{"formula": "CaCdAsF", "sg": "P4/nmm", "xc": "HSE06 with spin-orbit coupling where it matters, averaged at 300 K, over all directions", "average effective mass of holes with the HSE06 hybrid functional [m0]": 0.60}
{"formula": "Sr5Cd3Sb3F7", "sg": "#129", "xc": "HSE06 with spin-orbit coupling where it matters, averaged at 300 K, over all directions", "average effective mass of holes with the HSE06 hybrid functional [m0]": 0.37}
{"formula": "In3ClF2", "sg": "P4/nmm", "xc": "HSE06 with spin-orbit coupling where it matters, averaged at 300 K", "average effective mass of holes with the HSE06 hybrid functional [m0]": 2.93}